Calculated properties

Zr–N bond breaking by OH⁻(aq) in the Zr(OH)<sub>3</sub>-NHZr(OH)<sub>3</sub> cluster model of an oxidized Zr nitride surface, 1 M etchant, +3 explicit H2O, hydrolytic cleavage by PBE0-D3(BJ)/SMD//B3LYP-D4 (remark: this method missed its lab check; the change with temperature is unreliable; the metal has fewer neighbors than in many solids, so may react far more easily than its film; the metal may hold too few waters; ωB97M-V's barriers on metals are below measured ones; forms with a further bridge, which can be much lower, were left out) -> per-bond log10 TST rate (rate in s⁻¹) for 1 M etchant at T = 80 °C 5.2
aqueous Ge–Si oxidation reaction between H<sub>2</sub>SO<sub>5</sub> and the GeH(OH)<sub>2</sub>–SiH<sub>3</sub> molecular cluster model of SiGe, multi-step oxidation pathway, 3 extra explicit waters, 1 mol L⁻¹ pre-associated etchant by ωB97M-V/C-PCM//B3LYP-D4 (remark: this method missed its lab check; the change with temperature is unreliable; ωB97M-V's barriers for Ge and SiGe are far above those from measured etch rates) -> common logarithm of the transition-state theory (TST) rate per bond per second with 1 molar pre-associated etchant at 80 °C -0.5, common logarithm of the transition-state theory (TST) rate per bond per second with 1 molar pre-associated etchant at 130 °C -0.1
aqueous oxidation of the Si-Si bond of SiH3-SiH3 (a cluster model of silicon) by H2O2 with H3O⁺, one-step oxidation mechanism, with 3 additional explicit waters, etchant as a preformed complex at 1 M by DLPNO-CCSD(T)/CBS//B3LYP-D4 plus ωB97M-V/SMD solvation (remark: this method missed its lab check; the change with temperature is unreliable; another saddle is lower in this method) -> common logarithm of the transition-state theory (TST) rate per bond per second with 1 molar pre-associated etchant at 80 °C -8.6
In–N bond cleavage in InF<sub>2</sub>(H<sub>2</sub>O)-NHIn(OH)<sub>2</sub>(H<sub>2</sub>O) (a cluster model of InN) by H<sub>3</sub>PO<sub>4</sub> in aqueous solution, 1 M etchant, 3 more waters treated explicitly, bond from the metal to the incoming group forms first by PBE0-D3(BJ)/SMD//B3LYP-D4 (remark: this method missed its lab check; the change with temperature is unreliable; the metal has fewer neighbors than in many solids, so may react far more easily than its film; the metal may hold too few waters; ωB97M-V's barriers on metals are below measured ones; forms with a further bridge, which can be much lower, were left out) -> per-bond log10 TST rate (rate in s⁻¹) for 1 M etchant at T = 80 °C 1.6, per-bond log10 TST rate (rate in s⁻¹) for 1 M etchant at T = 160 °C 3.4
Si(NH<sub>2</sub>)<sub>3</sub>-NH<sub>2</sub> + H<sub>3</sub>PO<sub>4</sub> reaction in water (Si–N bond breaking, silicon nitride cluster model), 4 additional explicit water molecules, 1 M etchant, associative mechanism by PBE0-D3(BJ)/SMD//B3LYP-D4 (remark: this method missed its lab check; the change with temperature is unreliable; ωB97M-V's Si-N barriers are far below those from measured etch rates) -> per-bond log10 TST rate (rate in s⁻¹) for 1 M etchant at T = 80 °C 5.2, per-bond log10 TST rate (rate in s⁻¹) for 1 M etchant at T = 160 °C 6.7
W-N scission by HCl at an oxidized W nitride surface (aqueous, cluster model WO<sub>2</sub>(OH)-NHWO<sub>2</sub>OH), 3 additional explicit water molecules, 1 M preassociated etchant, incoming ligand binds to the metal first by PBE0-D3(BJ)/SMD//B3LYP-D4 (remark: this method missed its lab check; the change with temperature is unreliable; the metal has fewer neighbors than in many solids, so may react far more easily than its film; the metal may hold too few waters; ωB97M-V's barriers on metals are below measured ones; forms with a further bridge, which can be much lower, were left out) -> common logarithm of the transition-state theory (TST) rate per bond per second with 1 molar pre-associated etchant at 80 °C 9.5
aqueous cleavage of the Si-Si bond of SiH-Si at a corner of a ten-atom cage cut from silicon and capped with H, as on a (111) face (a cluster model of silicon) by water (helped by H3PO4), 3 additional explicit water molecules, 1 M etchant, associative mechanism by LC-ωPBE-D3(BJ)/SMD//B3LYP-D4 (remark: this method missed its lab check; the change with temperature is unreliable) -> per-bond log10 TST rate (rate in s⁻¹) for 1 M etchant at T = 80 °C -14.2, per-bond log10 TST rate (rate in s⁻¹) for 1 M etchant at T = 160 °C -10.9
Ti-N scission by HCl at an oxidized Ti nitride surface (aqueous, cluster model Ti(OH)<sub>3</sub>-NHTi(OH)<sub>3</sub>), 3 additional explicit water molecules, 1 M preassociated etchant, incoming ligand binds to the metal first by LC-ωPBE-D3(BJ)/SMD//B3LYP-D4 (remark: this method missed its lab check; the change with temperature is unreliable; rough, as its top isn't a saddle; the metal has fewer neighbors than in many solids, so may react far more easily than its film; the metal may hold too few waters; ωB97M-V's barriers on metals are below measured ones; forms with a further bridge, which can be much lower, were left out) -> common logarithm of the transition-state theory (TST) rate per bond per second with 1 molar pre-associated etchant at 80 °C 8.9
F⁻-induced Zr–O bond scission in the ZrO<sub>2</sub> model cluster Zr(OH)<sub>3</sub>-OZr(OH)<sub>3</sub> in water, no further explicit solvent waters, etchant at 1 M, metal binds the new group first by r²SCAN-D4/SMD//B3LYP-D4 (remark: this method missed its lab check; the change with temperature is unreliable; the metal has fewer neighbors than in many solids, so may react far more easily than its film; the metal may hold too few waters; with so few waters the barrier may be far off; ωB97M-V's barriers on metals are below measured ones; forms with a further bridge, which can be much lower, were left out) -> per-bond log10 TST rate (rate in s⁻¹) for 1 M etchant at T = 80 °C -0.3
OH⁻-induced splitting of AlCl₂(H₂O)-NH₂ (AlN model cluster) at its Al–N bond under aqueous conditions, hydrolysis reaction, 3 additional explicit waters, etchant concentration 1 mol/L by PBE0-D3(BJ)/SMD//B3LYP-D4 (remark: this method missed its lab check; the change with temperature is unreliable; the metal has fewer neighbors than in many solids, so may react far more easily than its film; the metal may hold too few waters; ωB97M-V's barriers on metals are below measured ones) -> per-bond log10 TST rate (rate in s⁻¹) for 1 M etchant at T = 80 °C 8.5
aqueous oxidation of the Si-Sb bond of Si(OH)3-SbH2 (a cluster model of antimony-doped silicon) by H2O2, 3 additional explicit water molecules, 1 M etchant, stepwise oxidation by r²SCAN-D4/SMD//B3LYP-D4 (remark: this method missed its lab check; the change with temperature is unreliable) -> per-bond log10 TST rate (rate in s⁻¹) for 1 M etchant at T = 80 °C 3.2
the aqueous cleavage of the Ga-O bond of Ga(OH)2(H2O)-OIn(OH)2(H2O) (a cluster model of an oxide of In, Ga, Zn or Sn, such as IGZO or ITO) by H3PO4, 3 further explicit waters, etchant at 1 mol/L, a path on which the metal first binds the new group by ωB97M-V/C-PCM//B3LYP-D4 (remark: this method missed its lab check; the metal has fewer neighbors than in many solids, so may react far more easily than its film; the metal may hold too few waters; ωB97M-V's barriers on metals are below measured ones; forms with a further bridge, which can be much lower, were left out) -> per-bond log10 TST rate (rate in s⁻¹) for 1 M etchant at T = 25 °C 6.0